DFT-HSE06 predicts that SrPbMgMoO6 in I-4 (remark: doubtful: it includes the strain energy of another functional's geometry) has an energy relative to the composition-weighted average of Sr2MgMoO6 and Pb2MgMoO6 in their I4/m forms of -1.079 meV/atom.